| Crystal | Symmetry | Theory | Remark | Energy of formation [eV per atom] |
|---|---|---|---|---|
| Y4Zr3TaAs4 | C2/m | r²SCAN | - | -1.09 |
| LaScNi₂Ga₂ | P3̄m1 | r²SCAN | - | -0.63 |
| BeHg₃S₄ | P4̄3m | PBEsol | - | -0.39 |
| BaYAgSe3 | Cmcm | LDA | - | -1.60 |
| ordered K₁.₅Na₀.₅Se | P4̄m2 | r2SCAN+D4 | doubtful: it includes the strain energy of another functional's geometry | -1.24 |
| Sb₄O₄TeS | Cmmm | HSE06 | - | -0.69 |
| ordered Na₀.₅Li₁.₅BeS₂ | Cm | optB88-vdW | doubtful: it includes the strain energy of another functional's geometry | -1.34 |
| H₄SnN₂F₂ | C2/m | r2SCAN+rVV10 | doubtful: it includes the strain energy of another functional's geometry | -1.13 |
| BeAg2SnSe4 | I-42m | r²SCAN | - | -0.42 |
| YLa | P3̄m1 | HSE06 | - | 0.02 |
| PdCuAl2 | Fm-3m | rSCAN | - | -0.55 |
| TiCrRu₂Ir₄ | P4/mmm | PET-OMat-S (machine-learned potential) | - | -0.36 |